Calculations on La2SiO5 (space group C2/c, monoclinic) (300 K) with DFT-r2SCAN yield a cubic-to-harmonic force ratio in percent at classical thermal displacements of 14, a percentage of the inverse lifetime of heat-carrying phonons due to four-phonon collisions of 19 and a tunnelling contribution as a percentage of thermal conductivity of 23.
Calculations on half-Heusler SnCoTa (300 K) with DFT-r2SCAN yield a cubic-to-harmonic force ratio in percent at classical thermal displacements of 11, a percentage of the inverse lifetime of heat-carrying phonons due to four-phonon collisions of 3 and a tunnelling contribution as a percentage of thermal conductivity of 0.00.
Calculations on VAlLa3Se7 (space group P63, hexagonal) (600 K) with r²SCAN+rVV10 yield a cubic-to-harmonic force ratio in percent at classical thermal displacements of 25, a percentage of the inverse lifetime of heat-carrying phonons due to four-phonon collisions of 8 and a tunnelling contribution as a percentage of thermal conductivity of 27.
With DFT-r2SCAN, we obtain for V2ZnO6 (space group P-1, triclinic) (300 K) a cubic-to-harmonic force ratio in percent at classical thermal displacements of 15, a percentage of the inverse lifetime of heat-carrying phonons due to four-phonon collisions of 8 and a tunnelling contribution as a percentage of thermal conductivity of 19.
Calculations on Ti2Zn2CaO7 (space group Imm2, orthorhombic) (300 K) with DFT-r2SCAN yield a cubic-to-harmonic force ratio in percent at classical thermal displacements of 16, a percentage of the inverse lifetime of heat-carrying phonons due to four-phonon collisions of 6 and a tunnelling contribution as a percentage of thermal conductivity of 9.
With DFT-r2SCAN, we obtain for BaSrV4N8 (space group P-31m) (at 600 K) a cubic-to-harmonic force ratio in percent at classical thermal displacements of 20, a percentage of the inverse lifetime of heat-carrying phonons due to four-phonon collisions of 10 and a tunnelling contribution as a percentage of thermal conductivity of 14.
With DFT-r2SCAN, we obtain for Al4BaAs2O12 (space group I4/m, tetragonal) (300 K) a cubic-to-harmonic force ratio in percent at classical thermal displacements of 11, a percentage of the inverse lifetime of heat-carrying phonons due to four-phonon collisions of 2 and a tunnelling contribution as a percentage of thermal conductivity of 5.
With DFT-r2SCAN, we obtain for CdBeSi2P4 (space group I-4, tetragonal) (600 K) a cubic-to-harmonic force ratio in percent at classical thermal displacements of 21, a percentage of the inverse lifetime of heat-carrying phonons due to four-phonon collisions of 11 and a tunnelling contribution as a percentage of thermal conductivity of 2.
Calculations on CrNdS3 (space group Pnma, orthorhombic) (600 K) with DFT-r2SCAN yield a cubic-to-harmonic force ratio in percent at classical thermal displacements of 22, a percentage of the inverse lifetime of heat-carrying phonons due to four-phonon collisions of 9 and a tunnelling contribution as a percentage of thermal conductivity of 10.
Calculations on Au2BaSiS4 (space group I222, orthorhombic) (300 K) with r²SCAN+rVV10 yield a cubic-to-harmonic force ratio in percent at classical thermal displacements of 19, a percentage of the inverse lifetime of heat-carrying phonons due to four-phonon collisions of 13 and a tunnelling contribution as a percentage of thermal conductivity of 4.
Calculations on SrLaFeSnO6 (space group Pc) (at 600 K) with r²SCAN+U yield a cubic-to-harmonic force ratio in percent at classical thermal displacements of 21, a percentage of the inverse lifetime of heat-carrying phonons due to four-phonon collisions of 13 and a tunnelling contribution as a percentage of thermal conductivity of 30.
With DFT-r2SCAN, we obtain for Y2O3 (space group R-3c, rhombohedral) (600 K) a cubic-to-harmonic force ratio in percent at classical thermal displacements of 21, a percentage of the inverse lifetime of heat-carrying phonons due to four-phonon collisions of 6 and a tunnelling contribution as a percentage of thermal conductivity of 8.
With r²SCAN+U, we obtain for NiCrO5P (space group C2/c, monoclinic) (300 K) a cubic-to-harmonic force ratio in percent at classical thermal displacements of 13, a percentage of the inverse lifetime of heat-carrying phonons due to four-phonon collisions of 9 and a tunnelling contribution as a percentage of thermal conductivity of 3.
Calculations on SnCuTb3S7 (space group P63, hexagonal) (300 K) with DFT-r2SCAN yield a cubic-to-harmonic force ratio in percent at classical thermal displacements of 19, a percentage of the inverse lifetime of heat-carrying phonons due to four-phonon collisions of 10 and a tunnelling contribution as a percentage of thermal conductivity of 15.
With DFT-r2SCAN, we obtain for AlBaNaS3 (space group Pnma, orthorhombic) (300 K) a cubic-to-harmonic force ratio in percent at classical thermal displacements of 19, a percentage of the inverse lifetime of heat-carrying phonons due to four-phonon collisions of 15 and a tunnelling contribution as a percentage of thermal conductivity of 40.
With DFT-r2SCAN, we obtain for ZnBa3Sb2O9 (space group P-3m1, trigonal) (300 K) a cubic-to-harmonic force ratio in percent at classical thermal displacements of 16, a percentage of the inverse lifetime of heat-carrying phonons due to four-phonon collisions of 8 and a tunnelling contribution as a percentage of thermal conductivity of 11.